Calculated properties

Calculations on an M-phase (P21/c) HfO2 (010) film with 6 layers of metal ions and vacuum on both sides (NH3 coverage of 1 per 26 Å² on each side) with one-shot HSE06 on r2SCAN+rVV10 orbitals and geometries (remark: not checked against measurements; sensitive to the arrangement of H; the k-mesh can miss a band edge) yield an EA (bulk band edge, mean of both faces) of 1.64 eV.

Calculations on a free-standing (112) film of 8 cation layers cut from tetragonal (P42/nmc) Hf0.5Zr0.5O2 (indexed on a 3.6 × 3.6 × 5.2 Å cell, Hf and Zr in alternate planes, with 3 HCl taken up on each face per 37 Å² cell) with r2SCAN+rVV10 (remark: not checked against measurements; it may have no barrier to the lower form; sensitive to the arrangement of H; only metastable; the k-mesh can miss a band edge) yield an EA (bulk band edge, mean of both faces) of 4.33 eV.

Calculations on a free-standing (010) slab of polar orthorhombic (Pca21) ZrO2 with 6 cation layers (ε_biaxial = +3%, bare slab, polar axis ∥ [001]) with one-shot HSE06 on r2SCAN+rVV10 orbitals and geometries (remark: not checked against measurements; it may have no barrier to the lower form; only metastable; the k-mesh can miss a band edge) yield an EA (bulk band edge, mean of both faces) of 3.14 eV.

With one-shot HSE06 on r2SCAN+rVV10 orbitals and geometries, we obtain for a free-standing (111) film of 2 cation layers cut from brookite (Pbca) TiO2 (indexed on a 9.2 × 5.4 × 5.1 Å cell, bare) (remark: not checked against measurements; one-shot gaps come out too wide in this compound; the k-mesh can miss a band edge) a depth of the conduction band minimum below the higher of the two surface vacuum levels of 3.76 eV, a χ (surface with lower E_vac) of 3.65 eV and a calculated band gap (counting any surface states) of 4.71 eV.